At the r2SCAN meta-GGA level, the asymmetric 43.2° grain boundary (5 -8 4)/(-10 -2 1) (Σ35) in fcc Rh (remark: not checked against measurements) shows a grain boundary energy of 1.72 J/m².
At the RPBE level, the (31-42) twin boundary in WC-type WC (remark: not checked against measurements) shows a grain boundary energy of 3.540 J/m².
According to r2SCAN meta-GGA, the Σ99 (557)[1-10] symmetric tilt grain boundary in fcc Al (remark: this method missed its lab check) has a grain boundary energy of 0.527 J/m² and an excess volume per area of 0.33 Å.
At the DFT (PBEsol) level, the Σ3(22-1)/(001)[1-10] asymmetric tilt GB in diamond cubic Si (remark: not checked against measurements) shows a grain boundary energy of 0.514 J/m².